Computed values

[PET-OMAD-S (machine-learned potential)] magnesium tetraboride in Pnma, #62, Li_B defect (5-fold site), site fraction 1/32: substitutional energy = 3.18 eV
[MS-PBEl] alpha-bismuth ferrite, Y_Bi defect, site fraction 1/8 (remark: doubtful: it includes the strain energy of another functional's geometry): substitutional energy = -6.15 eV